Simulation summary

Q: What does DFT (LDA) give for NaC2O2 in C2/m (remark: doubtful: it includes the strain energy of another functional's geometry)?
A: The formation enthalpy is -1.12 eV per atom.

Task: estimate the DFT (r2SCAN) result for Ir<sub>2</sub>ZnGe in P4/mmm, No. 123 (remark: doubtful).
Answer: Fermi-surface average of v<sub>F</sub> 3.474 10⁵ m/s

Task: estimate the DFT (r2SCAN) result for TaWRu<sub>4</sub>Ag<sub>2</sub> in C2/m, No. 12 (using the TaWRu<sub>4</sub>Ir<sub>2</sub> cell parameters).
Answer: density of states within about 0.2 eV of the Fermi energy 0.687 states/eV per atom

Q: What does vdW-DF-cx give for TiPtNiZn in I-4m2, No. 119 (uniaxial strain ∥ [100]: -1.5%)?
A: The Fermi-surface average of v<sub>F</sub> is 1.692 10⁵ m/s, the E(ε) − E(0) is 0.552 meV/atom and the axial stress under uniaxial loading (tensile positive) is -0.955 GPa.

Q: What does PET-OMat-S (machine-learned potential) give for Sc<sub>4</sub>MoAl<sub>3</sub> in I4/mmm, No. 139?
A: The K<sub>0</sub> is 82 GPa.

Q: What does SCAN give for LiCd<sub>2</sub>GaS<sub>4</sub> in I-42m, No. 121?
A: The effective mass of electrons is 0.23 m_e.

Task: estimate the MS0 result for K3Na4RbS4 in I4mm.
Answer: effective mass of electrons 0.33 m_e

Q: What does DD-RSH-CAM give for AuTaO<sub>3</sub> in R-3c, No. 167 (using the AgTaO<sub>3</sub> cell parameters)?
A: The calculated direct gap E<sub>g</sub>,dir is 3.109 eV.